{"compound": "Er4YAl15", "space_group": "R-3m, rhombohedral", "method": "DFT (r2SCAN)", "root mean square atomic displacement (Er, ∥ c, 298 K) [Å]": 0.063, "root mean square atomic displacement (Er, ⊥ c, 298 K) [Å]": 0.064, "root mean square atomic displacement (Y, ∥ c, 298 K) [Å]": 0.082, "root mean square atomic displacement (Y, ⊥ c, 298 K) [Å]": 0.062, "root mean square atomic displacement (Al, ∥ c, 298 K) [Å]": 0.082, "root mean square atomic displacement (Al, ⊥ c, 298 K) [Å]": 0.086}
{"compound": "kesterite Ag2ZnSnTe4", "method": "r²SCAN+rVV10", "root mean square atomic displacement (Te, ∥ c, 298 K) [Å]": 0.136, "root mean square atomic displacement (Te, ⊥ c, 298 K) [Å]": 0.131}
{"compound": "CaCuMnTe3", "space_group": "P21/m, monoclinic", "method": "r²SCAN+rVV10", "r.m.s. amplitude of vibration of manganese parallel to the a axis at 298 K [Å]": 0.134, "u_rms(Mn) along b at 298 K [Å]": 0.112, "root mean square atomic displacement (Mn, ∥ c, 298 K) [Å]": 0.137, "r.m.s. amplitude of vibration of tellurium parallel to the a axis at 298 K [Å]": 0.129, "u_rms(Te) along b at 298 K [Å]": 0.111, "root mean square atomic displacement (Te, ∥ c, 298 K) [Å]": 0.116}
{"compound": "Pt2CrSe6", "space_group": "C2/m", "method": "r²SCAN+rVV10", "r.m.s. amplitude of vibration of selenium parallel to the a axis at 298 K [Å]": 0.097, "u_rms(Se) along b at 298 K [Å]": 0.097, "root mean square atomic displacement (Se, ∥ c, 298 K) [Å]": 0.100}
{"compound": "La2CoMnO6", "space_group": "R-3", "method": "r²SCAN+U", "root mean square atomic displacement (La, ∥ c, 298 K) [Å]": 0.076, "root mean square atomic displacement (La, ⊥ c, 298 K) [Å]": 0.073, "root mean square atomic displacement (Co, ∥ c, 298 K) [Å]": 0.062, "root mean square atomic displacement (Co, ⊥ c, 298 K) [Å]": 0.061, "root mean square atomic displacement (Mn, ∥ c, 298 K) [Å]": 0.055, "root mean square atomic displacement (Mn, ⊥ c, 298 K) [Å]": 0.054}
{"compound": "InAl2N3", "space_group": "Cmc21, orthorhombic", "method": "DFT (r2SCAN)", "r.m.s. amplitude of vibration of nitrogen parallel to the a axis at 298 K [Å]": 0.063, "u_rms(N) along b at 298 K [Å]": 0.063, "root mean square atomic displacement (N, ∥ c, 298 K) [Å]": 0.065}
{"compound": "AgNiAuF6", "space_group": "P-31c, trigonal", "method": "r²SCAN+U", "root mean square atomic displacement (Ag, ∥ c, 298 K) [Å]": 0.109, "root mean square atomic displacement (Ag, ⊥ c, 298 K) [Å]": 0.119, "root mean square atomic displacement (Ni, ∥ c, 298 K) [Å]": 0.130, "root mean square atomic displacement (Ni, ⊥ c, 298 K) [Å]": 0.103, "root mean square atomic displacement (Au, ∥ c, 298 K) [Å]": 0.130, "root mean square atomic displacement (Au, ⊥ c, 298 K) [Å]": 0.100}
{"compound": "ErCo(CN)6", "space_group": "P63/mmc, hexagonal", "method": "DFT (r2SCAN)", "root mean square atomic displacement (N, ∥ c, 298 K) [Å]": 0.141, "root mean square atomic displacement (N, ⊥ c, 298 K) [Å]": 0.171}